DFT (PBEsol) gives the (001) surface of CrB-type nickel monoboride (thickness t = 5.9 Å) a work function of 5.27 eV.

LAK gives a neutral Cd-on-Li antisite (site 2 of 4) in Li4PdCdIn2 [R3m] (32-atom cell) a DOS within ~0.4 eV of E_F of 0.310 states/eV per atom.

DFT (PBEsol) predicts that fluorine substituting for oxygen (FO) in monteponite (cadmium(II) oxide) (on 1 of 16 sublattice sites) has a theoretical energy of the lowest unoccupied state relative to the highest occupied state of 0.000 eV.

MACE-MPA-0 (machine-learned potential) predicts that a neutral magnesium-on-zinc antisite defect (MgZn) (site 1 of 4) in ordered Mg₀.₂Zn₀.₈O [Cm] (30-atom supercell, referenced to the pure elements) has a formation enthalpy of -2.39 eV.

Experiment gives SnO2 (P42/mnm) a band gap of 3.7 eV (n-type). HSEsol gives anatase-type stannic oxide [I4₁/amd] a theoretical widest DOS gap near the Fermi level E_F of 3.100 eV and a theoretical energy of the lowest unoccupied state relative to the highest occupied state of 3.100 eV.

r2SCAN meta-GGA predicts that the (010) surface of Ag₂S (silver(I) sulfide) [Cmcm] (thickness t = 14.8 Å) has an ionization energy of 6.14 eV.

DFT (PBEsol) gives the (100) surface of KGaF₄ (potassium tetrafluorogallate) [I4̄m2] (thickness t = 11.2 Å) an ionization energy of 8.54 eV.

DFT-LDA predicts that a sheet of WSeS (remark: doubtful: the cell and its end members may not have kept one structure) has a mixing enthalpy ΔH_mix with respect to WSe₂ and WS₂ in the same 2D structure of -1.606 meV/atom.